{"formula": "gallium aluminum arsenide Ga₃Al₂As₅", "sg": "R3m", "xc": "r²SCAN", "average electron effective mass [m_0]": 0.08}
{"formula": "lead hafnium zirconium oxide Pb₃HfZr₂O₉", "sg": "P3m1", "case": "(0001) plane strained biaxially by +1.5%", "xc": "GGA-PBEsol", "average electron effective mass [m_0]": 0.36}